First-principles data

formula & system & functional & remark & result \\
\hline
SiH3Cl* → SiH3* + Cl* over Si-terminated tetragonal WSi2(112) in the presence of 4.0 N(CH3)2 per nm² & 1.24 nm² cell & RPBE//rev-vdW-DF2 & not checked against measurements & reaction energy (each species adsorbed separately) -0.04 eV \\
α-AlF3(01-12) at its fivefold site & ligand transfer F* + HCl → Cl* + HF, which hands Cl to a top Al atom (originally bonded to 5 F), 1.92 nm² cell & RPBE//r²SCAN+rVV10 & not checked against measurements; the ligand ends on another atom & reaction energy (from the separated reactants to the separated products) 0.42 eV \\
slab of Ge(111) whose top-layer atoms are each capped with one H & etch step (*Ge)SiH(OH)2 → *GeH + Si(OH)2(g) (Si(OH)2 leaving), 1.25 nm² cell & rev-vdW-DF2//r²SCAN+rVV10 & not checked against measurements & reaction energy (to the adsorbed products, before desorption) 1.45 eV \\
*(CH3)3CNH2 → *CH3C(CH2)(CH3)NH2 + *H over Co(0001) & - & RPBE//rev-vdW-DF2 & not checked against measurements & reaction energy (each species adsorbed separately) 0.54 eV \\